Calculated properties

pair of neutral N and Ba atoms in vacuum, lowest electronic state found, head-on collision, by centre-of-mass energy / scalar-relativistic CCSD(T) (remark: not checked against measurements) / closest-approach distance at 1 eV: 1.575 Å / closest-approach distance at 3 eV: 1.491 Å / closest-approach distance at 10 eV: 1.336 Å / closest-approach distance at 30 eV: 1.151 Å / closest-approach distance at 100 eV: 0.918 Å / closest-approach distance at 300 eV: 0.682 Å
an isolated pair of neutral I and Lu atoms, lowest electronic state found, head-on collision, by centre-of-mass energy / scalar-relativistic ωB97M-V (remark: not checked against measurements) / closest-approach distance at 1000 eV: 0.740 Å / closest-approach distance at 3000 eV: 0.546 Å
pair of neutral Ta and W atoms in vacuum, lowest electronic state found, head-on collision, by centre-of-mass energy / scalar-relativistic PBE0 (remark: not checked against measurements) / closest-approach distance at 300 eV: 0.972 Å / closest-approach distance at 1000 eV: 0.753 Å / closest-approach distance at 3000 eV: 0.575 Å
pair of neutral Sn and Au atoms in vacuum, lowest electronic state found, head-on collision, by centre-of-mass energy / scalar-relativistic LDA (remark: not checked against measurements) / closest-approach distance at 1000 eV: 0.761 Å / closest-approach distance at 3000 eV: 0.560 Å
an isolated pair of neutral Cu and Y atoms, lowest electronic state found, head-on collision, by centre-of-mass energy / scalar-relativistic MP2 (remark: not checked against measurements) / closest-approach distance at 1 eV: 1.847 Å / closest-approach distance at 1000 eV: 0.603 Å / closest-approach distance at 3000 eV: 0.4202 Å
isolated neutral Ga–Ga atom pair, lowest electronic state found, head-on collision, by centre-of-mass energy / scalar-relativistic PBE0 (remark: not checked against measurements) / closest-approach distance at 1000 eV: 0.568 Å / closest-approach distance at 3000 eV: 0.3962 Å
pair of neutral Ga and Zr atoms in vacuum, lowest electronic state found, head-on collision, by centre-of-mass energy / scalar-relativistic LDA (remark: not checked against measurements) / closest-approach distance at 1000 eV: 0.610 Å / closest-approach distance at 3000 eV: 0.4307 Å
pair of neutral F and Nb atoms in vacuum, lowest electronic state found, head-on collision, by centre-of-mass energy / scalar-relativistic ωB97M-V (remark: not checked against measurements) / closest-approach distance at 1 eV: 1.376 Å / closest-approach distance at 3 eV: 1.335 Å / closest-approach distance at 10 eV: 1.231 Å / closest-approach distance at 30 eV: 1.071 Å / closest-approach distance at 100 eV: 0.852 Å / closest-approach distance at 300 eV: 0.659 Å
pair of neutral Mn and Pb atoms in vacuum, lowest electronic state found, head-on collision, by centre-of-mass energy / scalar-relativistic ωB97M-V (remark: not checked against measurements; lacks spin-orbit coupling, which matters here) / closest-approach distance at 1 eV: 2.107 Å / closest-approach distance at 3 eV: 1.957 Å / closest-approach distance at 10 eV: 1.717 Å / closest-approach distance at 30 eV: 1.459 Å / closest-approach distance at 100 eV: 1.161 Å
an isolated pair of neutral Mn and Zr atoms, lowest electronic state found, head-on collision, by centre-of-mass energy / scalar-relativistic PBE0 (remark: not checked against measurements) / closest-approach distance at 1 eV: 1.672 Å / closest-approach distance at 3 eV: 1.555 Å / closest-approach distance at 10 eV: 1.387 Å / closest-approach distance at 30 eV: 1.212 Å / closest-approach distance at 100 eV: 0.993 Å / closest-approach distance at 300 eV: 0.796 Å
pair of neutral O and Rh atoms in vacuum, lowest electronic state found, head-on collision, by centre-of-mass energy / scalar-relativistic Hartree-Fock (remark: not checked against measurements) / closest-approach distance at 3 eV: 1.409 Å / closest-approach distance at 10 eV: 1.241 Å / closest-approach distance at 30 eV: 1.055 Å / closest-approach distance at 100 eV: 0.830 Å / closest-approach distance at 300 eV: 0.643 Å / closest-approach distance at 1000 eV: 0.4468 Å
pair of neutral Se and Zr atoms in vacuum, lowest electronic state found, head-on collision, by centre-of-mass energy / scalar-relativistic ωB97M-V (remark: not checked against measurements) / closest-approach distance at 1000 eV: 0.623 Å / closest-approach distance at 3000 eV: 0.4445 Å
an isolated pair of neutral C and La atoms, lowest electronic state found, head-on collision, by centre-of-mass energy / scalar-relativistic ωB97M-V (remark: not checked against measurements) / closest-approach distance at 1 eV: 1.437 Å / closest-approach distance at 3 eV: 1.388 Å / closest-approach distance at 10 eV: 1.277 Å / closest-approach distance at 30 eV: 1.115 Å / closest-approach distance at 100 eV: 0.884 Å / closest-approach distance at 300 eV: 0.652 Å
pair of neutral H and Y atoms in vacuum, lowest electronic state found, head-on collision, by centre-of-mass energy / scalar-relativistic LDA (remark: not checked against measurements) / closest-approach distance at 1 eV: 1.248 Å / closest-approach distance at 3 eV: 1.158 Å / closest-approach distance at 10 eV: 0.972 Å / closest-approach distance at 30 eV: 0.752 Å / closest-approach distance at 100 eV: 0.517 Å / closest-approach distance at 300 eV: 0.3253 Å
pair of neutral K and Mo atoms in vacuum, lowest electronic state found, head-on collision, by centre-of-mass energy / scalar-relativistic LDA (remark: not checked against measurements) / closest-approach distance at 1 eV: 2.121 Å / closest-approach distance at 3 eV: 1.880 Å / closest-approach distance at 10 eV: 1.593 Å / closest-approach distance at 30 eV: 1.334 Å / closest-approach distance at 100 eV: 1.043 Å / closest-approach distance at 300 eV: 0.806 Å
pair of neutral Rb and Mo atoms in vacuum, lowest electronic state found, head-on collision, by centre-of-mass energy / scalar-relativistic Hartree-Fock (remark: not checked against measurements) / closest-approach distance at 1000 eV: 0.647 Å / closest-approach distance at 3000 eV: 0.4638 Å
an isolated pair of neutral He and Cu atoms, lowest electronic state found, head-on collision, by centre-of-mass energy / scalar-relativistic Hartree-Fock (remark: not checked against measurements) / closest-approach distance at 1 eV: 1.720 Å / closest-approach distance at 3 eV: 1.283 Å / closest-approach distance at 10 eV: 0.995 Å / closest-approach distance at 30 eV: 0.769 Å / closest-approach distance at 100 eV: 0.535 Å / closest-approach distance at 300 eV: 0.3632 Å
an isolated pair of neutral Ni and Ga atoms, lowest electronic state found, head-on collision, by centre-of-mass energy / scalar-relativistic r2SCAN (remark: not checked against measurements) / closest-approach distance at 1 eV: 1.668 Å / closest-approach distance at 3 eV: 1.580 Å / closest-approach distance at 10 eV: 1.417 Å / closest-approach distance at 30 eV: 1.221 Å / closest-approach distance at 100 eV: 0.987 Å / closest-approach distance at 300 eV: 0.770 Å
pair of neutral Si and Ni atoms in vacuum, lowest electronic state found, head-on collision, by centre-of-mass energy / scalar-relativistic ωB97M-V (remark: not checked against measurements) / closest-approach distance at 1000 eV: 0.4572 Å / closest-approach distance at 3000 eV: 0.3039 Å
pair of neutral N and Pd atoms in vacuum, lowest electronic state found, head-on collision, by centre-of-mass energy / scalar-relativistic r2SCAN (remark: not checked against measurements) / closest-approach distance at 1000 eV: 0.4307 Å / closest-approach distance at 3000 eV: 0.2792 Å
pair of neutral F and Ta atoms in vacuum, lowest electronic state found, head-on collision, by centre-of-mass energy / scalar-relativistic Hartree-Fock (remark: not checked against measurements; lacks spin-orbit coupling, which matters here) / closest-approach distance at 1 eV: 1.436 Å / closest-approach distance at 3 eV: 1.393 Å / closest-approach distance at 10 eV: 1.282 Å / closest-approach distance at 30 eV: 1.117 Å / closest-approach distance at 100 eV: 0.893 Å
pair of neutral N and Sr atoms in vacuum, lowest electronic state found, head-on collision, by centre-of-mass energy / scalar-relativistic CCSD(T) (remark: not checked against measurements; less sure, as one determinant describes the pair poorly) / closest-approach distance at 30 eV: 1.069 Å
pair of neutral P and W atoms in vacuum, lowest electronic state found, head-on collision, by centre-of-mass energy / scalar-relativistic PBE0 (remark: not checked against measurements; lacks spin-orbit coupling, which matters here) / closest-approach distance at 1 eV: 1.681 Å / closest-approach distance at 3 eV: 1.627 Å / closest-approach distance at 10 eV: 1.497 Å / closest-approach distance at 30 eV: 1.304 Å / closest-approach distance at 100 eV: 1.042 Å / closest-approach distance at 300 eV: 0.806 Å
pair of neutral Cl and Sn atoms in vacuum, lowest electronic state found, head-on collision, by centre-of-mass energy / scalar-relativistic MP2 (remark: not checked against measurements; less sure, as one determinant describes the pair poorly) / closest-approach distance at 1000 eV: 0.583 Å
pair of neutral H and Ru atoms in vacuum, lowest electronic state found, head-on collision, by centre-of-mass energy / scalar-relativistic CCSD(T) (remark: not checked against measurements) / closest-approach distance at 1000 eV: 0.1886 Å / closest-approach distance at 3000 eV: 0.101 Å
an isolated pair of neutral Ag and W atoms, lowest electronic state found, head-on collision, by centre-of-mass energy / scalar-relativistic LDA (remark: not checked against measurements; lacks spin-orbit coupling, which matters here) / closest-approach distance at 1 eV: 1.943 Å / closest-approach distance at 3 eV: 1.851 Å / closest-approach distance at 10 eV: 1.670 Å / closest-approach distance at 30 eV: 1.453 Å / closest-approach distance at 100 eV: 1.191 Å
pair of neutral Li and Cu atoms in vacuum, lowest electronic state found, head-on collision, by centre-of-mass energy / scalar-relativistic MP2 (remark: not checked against measurements) / closest-approach distance at 1000 eV: 0.2634 Å / closest-approach distance at 3000 eV: 0.1554 Å
pair of neutral P and Pt atoms in vacuum, lowest electronic state found, head-on collision, by centre-of-mass energy / scalar-relativistic r2SCAN (remark: not checked against measurements) / closest-approach distance at 300 eV: 0.820 Å / closest-approach distance at 1000 eV: 0.584 Å / closest-approach distance at 3000 eV: 0.4104 Å
an isolated pair of neutral Al and Br atoms, lowest electronic state found, head-on collision, by centre-of-mass energy / scalar-relativistic LDA (remark: not checked against measurements) / closest-approach distance at 1 eV: 1.642 Å / closest-approach distance at 3 eV: 1.584 Å / closest-approach distance at 10 eV: 1.447 Å / closest-approach distance at 30 eV: 1.242 Å / closest-approach distance at 100 eV: 0.949 Å / closest-approach distance at 300 eV: 0.707 Å
pair of neutral La and Hf atoms in vacuum, lowest electronic state found, head-on collision, by centre-of-mass energy / scalar-relativistic ωB97M-V (remark: not checked against measurements) / closest-approach distance at 1000 eV: 0.750 Å / closest-approach distance at 3000 eV: 0.554 Å
pair of neutral Cl and Ag atoms in vacuum, lowest electronic state found, head-on collision, by centre-of-mass energy / scalar-relativistic r2SCAN (remark: not checked against measurements) / closest-approach distance at 1 eV: 1.723 Å / closest-approach distance at 3 eV: 1.651 Å / closest-approach distance at 10 eV: 1.495 Å / closest-approach distance at 30 eV: 1.284 Å / closest-approach distance at 100 eV: 1.020 Å / closest-approach distance at 300 eV: 0.799 Å
an isolated pair of neutral Zn and La atoms, lowest electronic state found, head-on collision, by centre-of-mass energy / scalar-relativistic MP2 (remark: not checked against measurements) / closest-approach distance at 10 eV: 1.726 Å / closest-approach distance at 30 eV: 1.428 Å / closest-approach distance at 100 eV: 1.125 Å / closest-approach distance at 300 eV: 0.884 Å / closest-approach distance at 1000 eV: 0.651 Å / closest-approach distance at 3000 eV: 0.4635 Å